trigonal Sn$_5$Ge$_3$Si$_4$ (P3m1), aluminum at the germanium position (Al$_\text{Ge}$) (next to 3 Ge and 1 Sn), 1/9 substitution; DFT (r2SCAN); lattice parameter a: 4.186 Å; cell length c: 21.07 Å; average distance from the dopant site to its 4 nearest neighbors: 2.571 Å; change in average atomic volume: -0.283 %
Li5ReO6 (C2/m), Ni substituting for Li (site 1 of 3), 1 in 20; DFT (r2SCAN); lattice parameter a: 4.998 Å; lattice parameter b: 8.743 Å; cell length c: 4.971 Å; average distance from the dopant site to its 6 nearest neighbors: 2.072 Å; change in average atomic volume: 0.326 %
monoclinic Sc$_3$Hf$_2$N$_4$ (C2/m); DFT (r2SCAN); lattice parameter a: 10.62 Å; lattice parameter b: 3.217 Å; cell length c: 7.820 Å; volumetric mass density: 7.888 g/cm³; nearest-neighbor distance averaged over all atoms: 2.195 Å; β (conventional cell): 120.4 deg
triclinic In$_4$Ga$_3$As$_7$ (P1); DFT (r2SCAN); lattice parameter a: 4.182 Å; lattice parameter b: 9.340 Å; cell length c: 10.27 Å
cubic ZrIn$_6$ (Fm-3m); DFT (r2SCAN); lattice parameter a: 8.906 Å
Sc2AsSe (P63/mmc), Mo substituting for Sc, 1 in 16; DFT (r2SCAN); lattice parameter a: 3.831 Å; cell length c: 12.81 Å; average distance from the dopant site to its 6 nearest neighbors: 2.705 Å; change in average atomic volume: -1.245 %
monoclinic SrWGaO$_5$ (C2/c), niobium at the tungsten position (Nb$_\text{W}$), 1/4 substitution; DFT (r2SCAN); lattice parameter a: 6.888 Å; lattice parameter b: 9.173 Å; cell length c: 7.471 Å; average distance from the dopant site to its 6 nearest neighbors: 1.997 Å; change in average atomic volume: 0.652 %
monoclinic ZrCl$_2$I$_2$ (P2/c), bromine at the chlorine position (Br$_\text{Cl}$), 1/12 substitution; r²SCAN+D3(BJ); lattice parameter a: 6.465 Å; lattice parameter b: 8.882 Å; cell length c: 6.260 Å; average distance from the dopant site to its 2 nearest neighbors: 2.731 Å; change in average atomic volume: 0.641 %
L1₂-ordered Pt$_3$Ag, iron at the platinum position (Fe$_\text{Pt}$), 1/24 substitution; DFT (r2SCAN); lattice parameter a: 3.967 Å; average distance from the dopant site to its 12 nearest neighbors: 2.770 Å; change in average atomic volume: -0.337 %
rhombohedral CaMgSc$_2$Zn$_4$ (R-3m); DFT (r2SCAN); lattice parameter a: 4.752 Å; cell length c: 23.73 Å; volumetric mass density: 4.465 g/cm³; nearest-neighbor distance averaged over all atoms: 2.852 Å; minimum interatomic distance: 2.819 Å
orthorhombic BaZn$_2$ (Imma), lanthanum at the barium position (La$_\text{Ba}$), 1/8 substitution; DFT (r2SCAN); lattice parameter a: 5.028 Å; lattice parameter b: 8.038 Å; cell length c: 7.481 Å; average distance from the dopant site to its 16 nearest neighbors: 3.522 Å; change in average atomic volume: -2.164 %
trigonal Ga$_5$Al$_3$Se$_4$S$_4$ (P3m1); r²SCAN+D3(BJ); lattice parameter a: 3.661 Å; cell length c: 31.83 Å
cubic NbRu$_2$Al (Fm-3m), molybdenum at the niobium position (Mo$_\text{Nb}$), 1/8 substitution; DFT (r2SCAN); lattice parameter a: 6.143 Å; average distance from the dopant site to its 8 nearest neighbors: 2.638 Å; change in average atomic volume: -0.557 %
cubic Ni$_2$GeS$_4$ (Fd-3m); DFT (r2SCAN); lattice parameter a: 9.772 Å; volumetric mass density: 4.531 g/cm³; nearest-neighbor distance averaged over all atoms: 2.327 Å; mean separation ⟨d⟩ between germanium and its 4 closest neighbors: 2.328 Å
hexagonal Pd$_3$Ni (P6$_3$/mmc); DFT (r2SCAN); lattice parameter a: 5.453 Å; cell length c: 4.383 Å; volumetric mass density: 11.12 g/cm³; nearest-neighbor distance averaged over all atoms: 2.676 Å; minimum interatomic distance: 2.675 Å
kesterite Cu$_2$ZnSnS$_4$, iodine at the sulfur position (I$_\text{S}$), dopant: I, 12.5%; DFT (r2SCAN); lattice parameter a: 5.519 Å; cell length c: 11.07 Å; average distance from the dopant site to its 4 nearest neighbors: 2.835 Å; change in average atomic volume: 6.265 %